Simulation summary

compound  space group  system  method  remark  E_f [eV per atom]
CdGeGa₂O₅  P3m1, No. 156  -  MS2  doubtful: it includes the strain energy of another functional's geometry  -1.3
PbPtO4  P2/m  -  PBEsol  -  -0.8
Ba₅As₂OTe  P4/mmm, No. 123  -  PBEsol  -  -1.6
MnNi₃Co₃Pt  P4mm, No. 99  -  PET-OMat-S (machine-learned potential)  -  -0.1
PbZn₅S₄Te₂  R3, No. 146  -  SCAN  doubtful: it includes the strain energy of another functional's geometry  -0.7
Mn₂Zn₅Ga  Pbam, No. 55  -  BLYP  doubtful: it includes the strain energy of another functional's geometry  0.0
CuGaSeTe  R3m, No. 160  -  r2SCAN  -  -0.4
FePtSe  P3̄m1, No. 164  -  LDA  doubtful: it includes the strain energy of another functional's geometry  0.1
TiTaFeNi  F-43m  -  r2SCAN  doubtful  -0.2
Be4ZnTe5  R-3m  -  OFR2  doubtful: it includes the strain energy of another functional's geometry  0.0
WSn2O6  P42/mnm  -  PBEsol  -  -1.8
ZrRuSi  P4/nmm  -  PBEsol  -  -0.8
Ba2CoCuN2  Pmmm  -  PBEsol  doubtful: two programs disagree under PBEsol  -0.4
Zr₂TiSn₂Se₁₀  P3m1, No. 156  -  rev-vdW-DF2  -  -0.9
Ti₂IrPtNi₂Al₂  P4̄m2, No. 115  -  SOGGA  -  -0.8
Rb2BaPtO4  I-4m2  -  PBEsol  doubtful: a missing or small moment may come from starting with too little spin, or none  -1.4
HfTiAsSb  P6₃mc, No. 186  -  HSE06  -  -0.7
Ti₂Br₅F  Amm2, No. 38  -  LDA  -  -1.9
Mn₅Co  Pmmm, No. 47  -  RPA@r2SCAN  -  0.1
Pt₃S₂Se₂Te₂  P3m1, No. 156  -  rev-vdW-DF2  -  -0.4
Zn₂HfSiO₆  R3, No. 146  -  HSE06  doubtful: it includes the strain energy of another functional's geometry  -2.5
ScTa2Ga4  I4/mmm  -  HSE06  -  -0.5
CuZnHgBSe₄  I4̄, No. 82  -  rSCAN  doubtful: it includes the strain energy of another functional's geometry  -0.4
HfTa2C  Cmmm  Cmmm order with 44% unlike pairs  BEEF-vdW  doubtful: it includes the strain energy of another functional's geometry  -0.3
C₅H₁₃Cl₃N₂Mg  P2₁, No. 4  -  optB88-vdW  doubtful: it includes the strain energy of another functional's geometry  -0.6
Pb7S3SeTe3  R3m  -  TM  doubtful: it includes the strain energy of another functional's geometry  -0.5
MgZn₂Se₃  P3̄m1, No. 164  -  vdW-DF-cx  -  -0.8
Cs2NiH4  I4/mmm  -  PBEsol  -  -0.2
CdSnSTe  P4/mmm, No. 123  -  PET-MAD-S 1.6 (machine-learned potential)  -  -0.4
Pb4Zr3O10  I4/mmm  -  PBEsol  -  -2.3
BaSrHgPb  F4̄3m, No. 216  -  r2SCAN  -  -0.7
Ru₂VO₆  P4₂/mnm, No. 136  -  PBEsol  -  -1.5